DFT results

Compound; Symmetry; Theory; Result; experiment
Ca₃CuNi₂(PO₄)₄; #15; HSE; calculated least direct gap 4.03 eV; -
Rb₂CuCoBr₆; #2; r2SCAN+U+rVV10; calculated least direct gap 0.77 eV; -
Li₃PuO₄; #139; HSE; calculated least direct gap 3.22 eV; -
SrHAt; P4/nmm; HSE; "calculated least direct gap 3.88 eV; calculated band gap with spin-orbit coupling 2.93 eV; calculated least direct gap with spin-orbit coupling 3.18 eV"; -
Ba₃SnS₄; #25; r2SCAN+rVV10; "calculated least direct gap 0.99 eV; calculated band gap with spin-orbit coupling 0.97 eV"; -
C₁₄H₆CrO₆S; #2; HSE; "calculated least direct gap 2.26 eV; calculated band gap with spin-orbit coupling 2.25 eV"; -
La₃In₂Ga₃O₁₂; #230; r²SCAN; calculated least direct gap 3.48 eV; -
Y₄Sc₂C₃S₃; #15; HSE; "calculated least direct gap 1.05 eV; calculated band gap with spin-orbit coupling 0.61 eV"; -
cerium diphosphide; #9; HSE; calculated least direct gap 1.27 eV; -
Li₄Zn(NH₂)₆; #20; HSE; "calculated least direct gap 4.39 eV; calculated band gap with spin-orbit coupling 4.39 eV"; -
Mg₂ZnF₆; #164; HSE; "calculated least direct gap 8.00 eV; calculated band gap with spin-orbit coupling 7.95 eV"; -
InCrSe3; Pnma; HSE; calculated least direct gap 1.94 eV; -
PtC₁₀N₂H₈Br₂Cl₂; #2; HSE; "calculated least direct gap 3.30 eV; calculated band gap with spin-orbit coupling 2.99 eV; calculated least direct gap with spin-orbit coupling 3.01 eV"; -
RaLaEuZnO₅; #69; r²SCAN; "calculated least direct gap 0.14 eV; calculated band gap with spin-orbit coupling 0.12 eV"; -
CaPTe₃; #14; HSE; "calculated least direct gap 1.93 eV; calculated band gap with spin-orbit coupling 1.75 eV; calculated least direct gap with spin-orbit coupling 1.92 eV"; -
Cd2SiS4; I-42m; HSE; "calculated least direct gap 3.71 eV; calculated band gap with spin-orbit coupling 3.29 eV"; -
Li₉CrN₅; #2; HSE; "calculated least direct gap 2.26 eV; calculated band gap with spin-orbit coupling 2.24 eV"; -
Hg2SeBrCl; C2/m; HSE; "calculated least direct gap 2.50 eV; calculated band gap with spin-orbit coupling 2.24 eV; calculated least direct gap with spin-orbit coupling 2.47 eV"; -
CaTh(BO₃)₂; #148; HSE; "calculated least direct gap 6.81 eV; calculated band gap with spin-orbit coupling 6.76 eV; calculated least direct gap with spin-orbit coupling 6.76 eV"; -
ZnIn2SnAs4; I-42m; HSE; "calculated least direct gap 0.56 eV; calculated band gap with spin-orbit coupling 0.43 eV; calculated least direct gap with spin-orbit coupling 0.43 eV"; -
KNa₂Sn₂Cl₇; #44; HSE; "calculated least direct gap 2.50 eV; calculated band gap with spin-orbit coupling 2.34 eV; calculated least direct gap with spin-orbit coupling 2.34 eV"; -
Rb3Mn2F7; I4/mmm; HSE; calculated least direct gap 5.21 eV; -
FeP3O9; P-1; HSE; calculated least direct gap 3.51 eV; -
Ag2P2O5F2; C2/c; HSE; "calculated least direct gap 3.94 eV; calculated band gap with spin-orbit coupling 3.90 eV"; -
Na6SeO6; R-3; HSE; "calculated least direct gap 3.17 eV; calculated band gap with spin-orbit coupling 3.05 eV"; -
CuSc₂B₄O₁₀; #14; HSE; calculated least direct gap 4.18 eV; -
C6H10Br2N2; P21/c; r2SCAN+rVV10; calculated least direct gap 4.10 eV; -
Rb₂Pu₂HfS₆; #12; HSE; calculated least direct gap 2.50 eV; -
Li₂HgNiF₆; #14; HSE; "calculated least direct gap 3.75 eV; calculated band gap with spin-orbit coupling 3.71 eV"; -
KFeTeO₆; #149; HSE; "calculated least direct gap 2.77 eV; calculated band gap with spin-orbit coupling 2.69 eV"; -
lutetium triiodide; #148; HSE; "calculated least direct gap 4.16 eV; calculated band gap with spin-orbit coupling 3.51 eV; calculated least direct gap with spin-orbit coupling 3.95 eV"; band gap = 4.2 eV
CdSbO₂I; #11; HSE; "calculated least direct gap 2.77 eV; calculated band gap with spin-orbit coupling 2.24 eV; calculated least direct gap with spin-orbit coupling 2.67 eV"; -